* HfFeAl5 (P4/mmm, tetragonal), Mo on the Fe site (Mo_Fe), 1/4 substitution: rev-vdW-DF2 (remark: doubtful: it includes the strain energy of another functional's geometry) substitutional energy 1.85 eV